First-principles data

At the r²SCAN+rVV10 level, polar Pca2₁ Hf0.5Zr0.5O2 containing Be on 3.12% of cation sites together with compensating O-site vacancies on 1.56% of O sites ((001) film at -2% biaxial strain, one quasi-random Zr16Hf15BeO63 cell) shows a mean bond length of Be of 1.563 Å. According to r²SCAN+rVV10, hydroxylated rutile SnO2(110) with 4.7 terminal and 4.7 bridging OH per nm², after replacement of 0.8 OH per nm² by Br (1.29 nm² cell) (remark: sensitive to the slab's thickness) has a shift of the vacuum level from the unmodified surface (against the potential deep in the slab) of 0.18 eV. According to transition-state theory on r²SCAN+rVV10, the reaction O-H* + AlMe3 → O-AlMe2* + CH4 (first ligand exchange) on GaN(0001) with a 3:1 OH:H2O termination of the top-layer Ga atoms (1.05 nm² cell) (remark: this method missed its lab check on barriers; other bonds change too; the polar slab has an unscreened field) has a log10 of the rate constant of crossing the barrier in s⁻¹ (from the adsorbed state, 100 °C) of 9.2, a log10 of the rate constant of crossing the barrier in s⁻¹ (from the adsorbed state, 200 °C) of 10.0, a log10 of the rate constant of crossing the barrier in s⁻¹ (from the adsorbed state, 300 °C) of 10.5 and a log10 of the rate constant of crossing the barrier in s⁻¹ (from the adsorbed state, 400 °C) of 10.9. According to r2SCAN meta-GGA, a Na dopant on a Ga site (Na_Ga) in zinc-blende GaAs in F-43m (net spin 0 μB at charge 0 and 1 μB at charge -1) (remark: the spin is unsure; may be a broken-symmetry spin state; depends on the cell's size; from an extrapolated curve; such barriers missed their lab check, and real ones can be far lower) has a classical capture barrier from the configuration-coordinate curves (hole capture at charge -1) of 0.02 eV and a Marcus capture barrier (hole capture at charge -1) of 0.01 eV.